diamond-cubic germanium, vacancy neighboring C on a lattice site (Va_Ge–C_Ge), at the measured lattice, charge -2, spin 1, about Cs symmetry, nucleus: Ge with 1 C at 1.99 Å and 3 Ge at 2.48 to 2.51 Å, 1.99 Å from the atom with the most spin, mean of 3 alike / PBEsol on HSE06 geometries (remark: the isotropic part lacks core polarization) / ⁷³Ge isotropic HF parameter a: 2.87 MHz / ⁷³Ge anisotropic hf coupling A_aniso (A∥ = A_iso + 2A_aniso): -0.04 MHz
rutile germania (No. 136), Sc-on-Ge substitution (Sc_Ge), charge 0, spin 1/2, about Cs symmetry, nucleus: Ge with 6 O at 1.81 to 1.95 Å, 1.95 Å from the atom with the most spin / DD-PBE0 on HSE06 geometries (remark: the isotropic part lacks core polarization) / ⁷³Ge isotropic HF parameter a: 6.91 MHz / ⁷³Ge anisotropic hf coupling A_aniso (A∥ = A_iso + 2A_aniso): 0.23 MHz
zinc-blende SiGe, Hg-on-Si substitution (Hg_Si), an ordered alloy, charge -1, spin 1/2, about Cs symmetry, nucleus: Ge with 3 Si at 2.36 to 2.39 Å and 1 Hg at 2.51 Å, 4.1 Å from the atom with the most spin, mean of 2 alike / PBEsol on HSE06 geometries (remark: sensitive to the k-mesh; the isotropic part lacks core polarization) / ⁷³Ge isotropic HF parameter a: -2.46 MHz / ⁷³Ge anisotropic hf coupling A_aniso (A∥ = A_iso + 2A_aniso): -1.88 MHz